Simulation summary

Q: What does DFT (r2SCAN) give for MgV2S6 in C2/m?
A: The calculated density is 2.549 g/cm^3, the average nearest-neighbor distance is 2.193 Å, the lattice parameter a is 11.80 Å, the unit cell dimension b is 4.194 Å, the cell length c is 8.520 Å and the β (conventional cell) is 100.2 deg.

Q: What does DFT (r2SCAN) give for PtTeSe in P3m1?
A: The calculated density is 9.354 g/cm^3, the average nearest-neighbor distance is 2.608 Å, the lattice parameter a is 3.905 Å, the cell length c is 5.399 Å and the mean Pt-site bond distance (CN = 6) is 2.619 Å.

Q: What does DFT (r2SCAN) give for SnFBr in P4/nmm?
A: The calculated density is 5.482 g/cm^3, the average nearest-neighbor distance is 2.709 Å, the lattice parameter a is 4.059 Å, the cell length c is 7.999 Å and the mean Sn-site bond distance (CN = 4) is 2.498 Å.

Q: What does hybrid DFT (HSE06) give for KBeBr3 in Cmc21?
A: The calculated density is 2.930 g/cm^3, the average nearest-neighbor distance is 2.407 Å, the lattice parameter a is 7.307 Å, the unit cell dimension b is 14.80 Å, the cell length c is 6.031 Å and the average distance from K to its 8 nearest neighbors is 3.599 Å.